Calculations on the splitting of adsorbed CHCHCHCH into adsorbed CHCHCCH and one hydrogen adatom on the silicon-terminated (10-11) plane of hexagonal MoSi₂ with optB88-vdW//rev-vdW-DF2 (remark: not checked against measurements) yield a ΔE_rxn (species adsorbed separately) of -0.34 eV.